First-principles data

bixbyite In₂O₃ (Ia3̄), Hf_In–Mg_In pair, charge +1, spin 1/2, on the In site with 6 O at a mean 2.18 Å and the In site with 6 O at a mean 2.19 Å, about C1 symmetry, nucleus: In with 6 O at 2.12 to 2.29 Å, 2.29 Å from the atom with the most spin | PBEsol on HSE06 geometries (remark: the isotropic part lacks core polarization) | isotropic part of the ¹¹⁵In hyperfine interaction: -53.1 MHz | ¹¹⁵In dipolar hyperfine coupling T (A∥ = A_iso + 2T): -1.93 MHz